First-principles data

Task: estimate the WC result for Si$_4$Ge$_2$CSn [P3m1, No. 156] (remark: doubtful: it includes the strain energy of another functional's geometry).
Answer: energy of mixing from Si4Ge3Sn and Si4C3Sn in the P3m1 structure 236.5 meV/atom